First-principles data

## WTi5N3 (P3m1)
vdW-DF2 results
ΔE<sub>f</sub>: -0.98 eV/atom

## titanium platinum indium antimonide Ti<sub>2</sub>Pt<sub>2</sub>InSb (I-42d)
PET-OMat-S (machine-learned potential) results
ΔE<sub>f</sub>: -0.76 eV/atom